First-principles data

Q: What does r2SCAN give for a Ni2La5SrN6(111) slab (P4/mmm)?
A: The work function is 2.01 eV.

Q: What does r2SCAN give for marcasite FeTe2 (Pnnm)?
A: The net moment is 0.00 μB/atom.

Task: estimate the r2SCAN result for V2Nb3Te4 (C2/m).
Answer: volume 23.4 Å³/atom

Task: estimate the r2SCAN result for ScMnMg3N4 (P21/m).
Answer: density 3.47 g/cm³, energy above competing phases 142 meV/atom, cohesive energy 4.52 eV/atom and states at Fermi level 0.08 per eV per atom

Q: What does r²SCAN+rVV10 give for SnMgLa2Te6 (P63/mmc)?
A: The net moment is 0.00 μB/atom.

Task: estimate the r²SCAN+rVV10 result for Bi4Al4Sc (P-3m1).
Answer: density 6.15 g/cm³, energy above competing phases 296 meV/atom, cohesive energy 3.18 eV/atom and states at Fermi level 0.33 per eV per atom

Task: estimate the r2SCAN result for Ti3GaB8 (P6/mmm).
Answer: shear modulus 187.7 GPa and Young's modulus 446 GPa

Task: estimate the r2SCAN result for Ga5Cu2O2N (P2/m) (non-spin-polarized).
Answer: density 6.10 g/cm³, cohesive energy 4.05 eV/atom and states at Fermi level 0.113 per eV per atom

Q: What does r2SCAN give for RhZn2O4 (Imma)?
A: The largest atomic moment is 0.45 μB, the magnetisation is 0.15 T and the lead of parallel spins over the best other order is 9 meV per magnetic atom.

Q: What does r2SCAN give for Ni3AlSn (R-3m)?
A: The net moment is 0.00 μB/atom.

Q: What does r2SCAN give for HfScY2La3BaO12 (P1)?
A: The Young's modulus is 189 GPa.

Task: estimate the r²SCANh result for KMnTe2 (I-4m2).
Answer: net moment 1.00 μB/atom